{"formula": "C12H12CrO6", "sg": "R3, No. 146", "case": "under an applied pressure of 1.5 GPa", "xc": "r2SCAN+D3(BJ)", "remark": "without LO-TO splitting", "highest zone-center phonon frequency [cm⁻¹]": 3297}
{"formula": "Sr4WSnO8", "sg": "P4/mmm", "xc": "mBEEF", "density of states within about 0.4 eV of the Fermi level [states/eV per atom]": 0.185}
{"formula": "SrCaCu2As2", "sg": "P-3m1", "case": "+1.5% uniaxial strain along [0001]", "xc": "r²SCAN", "energy relative to the unstrained cell [meV/atom]": 1.038, "uniaxial stress, positive in tension [GPa]": 1.238}
{"formula": "YbPdAs", "sg": "P-62m, No. 189", "case": "under an applied pressure of 6 GPa", "xc": "HSE12", "remark": "doubtful: the pseudopotential, basis or grid may have caused an error", "density of states within about 0.2 eV of the Fermi level [states/eV per atom]": 0.298}